{"compound": "fluorinated α-Al2O3(0001), with 10.2 F per nm²", "system": "top Al atom (originally bonded to 3 F and 3 O) carrying 2 THF, in a rebuilt form of the surface, 1.37 nm² cell", "method": "r2SCAN+rVV10", "remark": "a state may be metastable; the surface has many rebuilt forms, and lower ones may exist", "Bader atomic charge of Al [e]": 2.61, "Q_Bader(ligands, total) [e]": 0.07, "outward displacement of the Al atom [Å]": 0.23, "shortest Al–surface bond length [Å]": 1.78, "residual coordination number of the Al atom to the surface": 4}
{"compound": "inward diffusion of O at the Cu(111) surface", "system": "the most weakly bound atom of an adsorbed layer of 5.9 O atoms/nm² (3 per cell), with the others left on the surface, from its most stable site on the surface to that up to 2.15 Å deep", "method": "BEEF-vdW on rescaled rev-vdW-DF2 geometries", "remark": "not checked against measurements; the saddle leads to a state with another adatom moved", "overall activation barrier Ea (not ZPE-corrected) [eV]": 1.10}